Simulation summary

DFT-r2SCAN predicts that Pd8AuSe2 [Cm] has an intraband plasma frequency of 2.92 eV, a Fermi velocity vF (rms) of 2.92 ×10⁵ m/s, a figure of merit ρ0λ of 17.9 ×10⁻¹⁶ Ω m², a plasma frequency along the direction where it is lowest of 2.76 eV, a Drude plasma energy (maximum over directions) of 3.18 eV and an electrical resistivity times electron mean free path (ρ·λ) for transport along the best axis of 15.4 ×10⁻¹⁶ Ω m².

DFT-r2SCAN gives RbLi7Si2O8 [C2/m] an electron DOS effective mass of 0.57 m_0, an effective density of states in the conduction band at 300 K of 1.1e+19 cm⁻³, an energy difference between the first and second conduction bands of 1.12 eV, a hole effective mass of 8.8 m_0, an effective hole mass for density of states calculations of 10 m_0 and an effective density of states in the valence band at 300 K of 8.2e+20 cm⁻³.

r2SCAN+rVV10 predicts that C16H39NaO6Si3 [R3] has an electron effective mass m* of 1.30 m_0.

DFT-r2SCAN gives Sc8P3S4 [C2/m] a wavelength of the reflectance dip of 520 nm and a dip reflectance of 26 %.